First-principles data

InAsS (space group No. 62) was studied in r2SCAN+rVV10, where its average volume per atom equals 24.7 Å^3/atom.